HSE06 on r²SCAN+rVV10 geometries gives an unsupported 4-cation-layer (011) slab cleaved from ferroelectric o-HfO2 (Pca21) (polar axis c, with 1 × (OH⁻ added on the positive face and H⁺ added on the negative face) per 37 Å² cell) (remark: not checked against measurements; the bare film is only metastable) an energy change from the bare film (per pair of charges put on the faces, taking up H2O, negative if favorable) of -3.210 eV.